Computed values

When Mn$_{4}$GeSb$_{3}$ in P6$_{3}$/mmc, no. 194 is calculated with r²SCAN, the density is 6.67 g/cm³, the energy above competing phases is 45 meV/atom, the cohesive energy is 3.22 eV/atom and the states at Fermi level is 0.41 per eV per atom.
We ran r²SCAN on Hg$_{3}$Te$_{2}$Se in C2, no. 5 and found that its density is 8.26 g/cm³, its energy above competing phases is 27 meV/atom and its cohesive energy is 1.60 eV/atom.
As measured, Gd2O2S (P-3m1) has a density of 7.34 g/cm³. When hexagonal Gd$_{2}$O$_{2}$S in P$\bar{3}$m1, no. 164 is calculated with r²SCAN+rVV10, the density is 7.41 g/cm³, the energy above competing phases is -126 meV/atom and the cohesive energy is 6.95 eV/atom.
We ran r²SCAN on Ba(OH)$_{2}$·3H$_{2}$O in Pm, no. 6 and found that its density is 3.31 g/cm³, its energy above competing phases is 48 meV/atom and its cohesive energy is 3.83 eV/atom.